## magnesium monoxide (P6₃mc, #186)
PBE0@PBE results
calculated smallest direct gap: 5.782 eV
lab value: MgO (Fm-3m): band gap = 7.6 eV

## tetragonal LaOCl (P4/nmm)
PET-OMat-S+D3(BJ) (machine-learned potential) results
remark: without LO-TO splitting
highest zone-center phonon frequency: 456 cm⁻¹

## La₂AuAgAl₆ (P4mm, #99)
PET-OMAD-S (machine-learned potential) results
formation energy: -0.50 eV per atom

## yttrium platinum antimonide (F4̄3m, #216), under biaxial strain of +2% in the (001) plane, other dimensions fixed
PET-OMat-S (machine-learned potential) results
energy relative to the unstrained cell: 13.12 meV/atom
mean in-plane stress, positive in tension: 4.112 GPa